Computed values

## Nb2 Si5 V4 in Ibam, #72
r2SCAN results
crystallographic density D_x: 5.89 g/cm³
atomization energy per atom: 5.68 eV per atom
density of states at the Fermi energy: 0.612 per eV per atom